Calculations on a surface Al atom (bonded to 5 O, and to O of the adsorbate; 2.0 Å below the adsorbate-free surface's top heavy atom) beside intact adsorbed butanal on amorphous Al2O3 with 7.2 OH per nm² (coverage 0.90 per nm²) with r2SCAN+rVV10 (remark: one small patch, and a learned potential made the glass; the surface is metastable, as it has a lower form) yield a distance from Al to its nearest bonded O neighbour of 1.83 Å, a longest Al–O bond length of 2.07 Å and an Al–O bond length to the adsorbate of 1.98 Å. With r2SCAN+rVV10, we obtain for the reaction Si-O + HF → Si-F + H-O of one molecule with one Si-O bond in SiOₓ glass (x = 1.75, simulated as Si₄₀O₇₀) (one site chosen for a low TS energy: bond length 1.65 Å, Si under attack bound to 3 O and 1 Si, departing O bound to 2 Si, ∠Si–O–Si = 135°) (remark: barely checked against measurements; the glass is a bond-switching model; probably about 0.2 eV too low, to judge by coupled cluster on molecules) a ΔE‡ (relative to the separated gas molecule and glass) of 0.16 eV and a reaction barrier measured from the molecule's most stable state beside the bond of 0.69 eV. With ωB97M-V/C-PCM//B3LYP-D4 with no outer waters and a literature proton hydration energy, we obtain for the aqueous equilibrium [Mn(C3H4N2)(H2O)5]²⁺ ⇌ [Mn(C3H4N2)(OH)(H2O)4]⁺ + H⁺ (ligand, in any protonation state: pyrazole) (remark: the same calculation in ωB97M-V/SMD missed its lab check) a pKa (25 °C) of 7.4. With HSE, we obtain for the Oᵢ-Hᵢ complex in monoclinic zirconia in #14 (energetically preferred configuration in each charge state) (remark: the pair may not be bound; not checked against measurements) a lowest principal value of the defect elastic dipole, q = -3, Fermi energy at the valence-band maximum (expansion positive) of 3.0 eV, an intermediate principal double-force moment of the defect (elastic dipole, positive = expansive), charge -3, Fermi level at the top of the valence band of 7.5 eV and a highest elastic dipole principal value for the defect with charge -3, Fermi level at the top of the valence band (expansion positive) of 14.2 eV. Calculations on the reaction Ti(N(CH3)2)2(NH3)Cl2* → Ti(N(CH3)2)2Cl2* + NH3* on N/Ti-terminated TiN(100) with harmonic transition-state theory on optB88-vdW//rev-vdW-DF2 (remark: the same calculation in rev-vdW-DF2 missed its lab check on barriers) yield a log10 of the rate constant of the forward reaction in s⁻¹ at 200 °C of 0.7, a log10 of the rate constant of the forward reaction in s⁻¹ at 300 °C of 2.9, a log10 of the rate constant of the forward reaction in s⁻¹ at 400 °C of 4.5 and a log10 of the backward rate constant in site⁻¹ s⁻¹ at 300 °C and unit coverages of 3.3. With r2SCAN+rVV10, we obtain for Mo(C₆H₆)₂/a-SiO₂ with 4.1 surface OH groups per nm² (molecularly adsorbed at 0.69 per nm²) (remark: one small patch, and a learned potential made the glass; the surface is metastable, as it has a lower form) a sum of the net atomic Bader charges over the adsorbate of 0.11 e and a shift in the local vacuum level above the surface upon adsorption of -0.33 eV. With PBE0-D3(BJ)//ωB97X-D3(BJ), we obtain for the gas-phase reaction e + CHFBrI → CHFBr + I⁺ + 2e a thermodynamic threshold (T = 0 K) of 12.41 eV. With scalar-relativistic MP2, we obtain for the zinc–yttrium neutral-atom pair in isolation (lowest-energy state found, separate α and β spatial orbitals) (remark: unlike r2SCAN's) a Nα − Nβ at R = 2.6 Å of 1. With scalar-relativistic PBE0, we obtain for the nitrogen–palladium neutral-atom pair in isolation (lowest electronic state found, relative to the separated-atom limit) (remark: not checked against measurements) an energy relative to the separated atoms at R = 0.45 Å of 888.0 eV, an energy relative to the separated atoms at R = 0.5 Å of 660.1 eV, an energy relative to the separated atoms at R = 0.6 Å of 362.4 eV, an energy relative to the separated atoms at R = 0.7 Å of 197.8 eV, an energy relative to the separated atoms at R = 0.8 Å of 110.1 eV and an energy relative to the separated atoms at R = 0.9 Å of 62.63 eV. Calculations on an O vacancy (charge +1; the missing O was bonded to 3 In and 1 Ga; nearest metals In at 1.5 Å, In at 2.1 Å, In at 2.4 Å, Ga at 2.8 Å and In at 3.6 Å) in a-InGaZnO₄ (cooling rate 270 K/ps) with LAK on r2SCAN geometries (remark: not checked against measurements; a learned potential made the glass; this form is never the stable one in HSE06) yield a standard deviation of the complete electron paramagnetic resonance line shape from hyperfine coupling to indium, gallium and hydrogen nuclei of 235.3 mT, a standard deviation of the full EPR spectrum due to In, Ga and H hyperfine splittings excluding the largest-contributing nucleus of 105.3 mT and a spin delocalization (participation ratio, fraction of the ~170-atom cell) of 0.049. Calculations on O vacancy with added S near the amorphous Al₂O₃/amorphous In₃GaZn₂O₈ interface (at a depth of 0.4 Å in amorphous In₃GaZn₂O₈ from interface 1) with TASK (remark: one site in one model; the glass itself may hold the carrier; includes a wider rearrangement of the stack; the same calculation in HSE06 missed its lab check) yield an E(+2/0) − EV, with EV of amorphous In₃GaZn₂O₈ of 0.69 eV. With RPBE//r2SCAN+rVV10, we obtain for the reaction O(surface) + Cl2(g) → 2 Cl(surface) + 1/2 O2(g) on initially clean m-HfO₂(1̄11) after O → 2 Cl exchange at 3.1 O sites per nm² (1.31 nm^2 surface supercell) (remark: not checked against measurements) a mean energy change of the reaction on going from zero to this coverage of -0.22 eV. Calculations on a 2-atom Cu cluster on Si(111), with one CH3 on each top Si atom (lowest form found, unreacted with the surface) with rev-vdW-DF2 (remark: the same calculation in r2SCAN+rVV10 missed its lab check; an atom lies within the surface; may include a change of the surface itself; includes the cost of raising sunken adatoms to the surface) yield a binding energy per atom relative to isolated adatoms (positive = bound) of -0.36 eV and a dissociation energy for loss of one atom as an isolated adatom of -0.72 eV. Calculations on the gas-phase dissociative ionization e⁻ + InMe2(OtBu) → InMe(OtBu) + CH3⁺ + 2 e⁻ with PBE0-D3(BJ)//ωB97X-D3(BJ) (remark: not checked against measurements) yield a thermodynamic threshold (T = 0 K) of 12.50 eV. With PBE0-D3(BJ) on r2SCAN+rVV10 geometries, we obtain for the reaction P-O + NH3 → P-NH2 + H-O of one molecule with one P-O bond in P2O5-SiO2 glass with an atomic ratio Si:P of 8:1 (model composition Si₃₂P₄O₇₄) (local geometry of one site selected for a low transition state: P–O 1.58 Å, P–O–P 132°, 4 O nearest neighbours at the attacked P, 2 P at the leaving O) (remark: the same calculation in r2SCAN+rVV10 missed its lab check on reaction energies; the glass is a bond-switching model) a product-state energy with the free molecule plus empty glass as the zero of energy (negative = more stable) of -0.14 eV. With PBEsol on HSE06 geometries, we obtain for the mean line of the regular Si atoms inside the amorphous SiO2 in a stack of SiO₂/Si₃N₄ (model 2) (remark: one small model of the interface; the frozen core made Si's shifts 12% too large in test molecules) a σ of the initial-state Si 2p core-level shifts over atoms of 0.23 eV. With r²SCAN, we obtain for a Zn atom (bonded to 4 O; 3.23 Å from the defect) at an O vacancy holding one H (charge -1; as H on metal; the missing O was bonded to 2 In and 1 Zn; nearest metals In at 1.6 Å, In at 1.8 Å, Zn at 2.3 Å, In at 3.2 Å and In at 3.3 Å) in amorphous indium-zinc oxide (1:1 In:Zn) (remark: such values missed their lab check; a learned potential made the glass; the structure isn't a minimum in HSE06; it may ionize in a larger cell; metals trap two of the electrons, and in HSE06 such forms are almost never as stable as charge +1) a ⁶⁷Zn NQCC (C_Q) of 29.4 MHz and an asymmetry parameter of the nuclear quadrupole interaction of 0.05. Calculations on the reaction Co(acac)* + O* → Co* + CH3C(O)2CHC(CH3)O* on Co(0001) (acac: acetylacetonate) with harmonic transition-state theory on optB88-vdW//rev-vdW-DF2 (remark: the same calculation in rev-vdW-DF2 missed its lab check on barriers; only an estimate, as no saddle converged) yield a lg(kf/s⁻¹) at 200 °C, site-normalised, unit coverages of -2.1, a lg(kf/s⁻¹) at 300 °C, site-normalised, unit coverages of 0.4, a lg(kf/s⁻¹) at 400 °C, site-normalised, unit coverages of 2.2 and a log10 of the backward rate constant in site⁻¹ s⁻¹ at 300 °C and unit coverages of 9.7. With rev-vdW-DF2, we obtain for the sublimation 2 AlCl3(s) → Al2Cl6(g) (layered structure, space group C2/m, 2 formula units per primitive cell) (remark: this method missed its lab check on differences between like compounds; this functional's sublimation energies depend on the pseudopotentials) an electronic energy change on sublimation (no vibrational terms) of 133.7 kJ/mol and an enthalpy of sublimation at 298 K of 129.9 kJ/mol. With GGA-PBEsol, we obtain for Y-substituted wurtzite Al₀.₇₅Sc₀.₂₅N (8.33% cation-site substitution) ((0001) film, +3% biaxial strain, one Al₃₂Sc₁₂Y₄N₄₈ SQS) (remark: not checked against measurements) a c-axis longitudinal speed of sound under open-circuit conditions of 7.94 km/s. With DFT-LDA, we obtain for monoclinic P21/c ZrO₂ with 6.25% cation-site Y doping and 1.56% of O sites vacant for charge compensation (epitaxial constraint: polar phase (001), biaxial strain -3%, orientation of lowest energy for this phase, 1 SQS, Zr₃₀Y₂O₆₃) (remark: not checked against measurements) an energy relative to the polar orthorhombic Pca2_1 film of -8.0 meV per formula unit. With ωB97M-V//ωB97X-D3(BJ), we obtain for the gas-phase dissociative electron attachment e⁻ + GeH2(SiH3) → GeH(SiH3)⁻ + H (remark: not checked against measurements) a thermodynamic threshold (T = 0 K) of 0.96 eV. Calculations on the gas-phase dissociation WH3⁺ (rearranged) → WH2⁺ (rearranged) + H with ωB97M-V//ωB97X-D3(BJ) (remark: not checked against measurements; a ground state's spin is unsure) yield a D(0 K) of 2.62 eV. Calculations on interstitial N at the Σ3 (112)[1-10] symmetric tilt grain boundary in L12 Al3Sc (1.22 at/nm² of solute) with PBEsol + Landauer transport (remark: the same calculation in r2SCAN missed its lab check on pure metals' clean boundaries; may not be converged) yield a solute-induced increase in specific grain boundary resistance of 0.19 fΩ m², a specific resistance of 1.93 fΩ m², a mean probability of electron backscattering at the interface of 52.1 % and a specific Landauer conductance (per unit area) of 0.2703 ×10¹⁵ S/m². Calculations on the Hf_Al defect in B3 aluminum arsenide (net charge +1 e) with r²SCAN yield an isotropic on-site force constant of Hf of 14.2 eV/Å². With rev-vdW-DF2, we obtain for MoO₂ adspecies on the Si termination of Mo₃Si(110) (remark: this method missed its lab check) an adsorption energy E_ads (negative = bound) of -5.83 eV and a formation energy referenced to solid Mo and gas-phase H₂O and H₂ of -1.56 eV. Calculations on gaseous PCl2Br (name: bromodichlorophosphine) with r2SCAN-D4//ωB97X-D3(BJ) (remark: this method's mean absolute error is over its lab check's limit) yield an IE_v of 9.93 eV. Calculations on the reaction AlH3(N(CH3)3)* → AlH2(N(CH3)3)* + H* on Al/Ni-terminated NiAl(110) precovered with 1.8 (Cp) per nm² (cell cross-section 1.64 nm^2) with RPBE//rev-vdW-DF2 yield a forward activation barrier from the adsorbed reactant of 0.16 eV and an apparent activation barrier, referenced to the gas-phase reactant of -0.63 eV. Calculations on hexagonal dinickel phosphide with r²SCAN yield a cell length a of 5.811 Å and a c of 3.351 Å. Measurements on it find a = 5.861 Å (Ni2P type, 298 K, powder XRD). Calculations on the Ge_S defect in 3R-molybdenum disulfide (at the 3a Wyckoff position with 3 Mo nearest neighbours, average distance 2.40 Å) with HSE yield a d_min(Ge–Mo), q = 0 of 2.47 Å, an off-center displacement of Ge (charge state 0) of 0.07 Å, a d_min(Ge–Mo), q = -1 of 2.54 Å, an off-center displacement of Ge (charge state -1) of 0.19 Å, a d_min(Ge–Mo), q = -2 of 2.63 Å and an off-center displacement of Ge (charge state -2) of 0.31 Å. With PBE0-D3(BJ)//ωB97X-D3(BJ), we obtain for the gas-phase dissociative electron attachment e⁻ + AlBr3(SMe2) → AlBr2(SMe2)⁻ + Br (remark: not checked against measurements) a thermodynamic threshold (T = 0 K) of 2.72 eV. With PBE0-D3(BJ)//ωB97X-D3(BJ), we obtain for the gas-phase dissociative electron attachment e⁻ + SiH3(SMe) → SiH2(SMe) + H⁻ (remark: not checked against measurements) a thermodynamic threshold (T = 0 K) of 3.00 eV.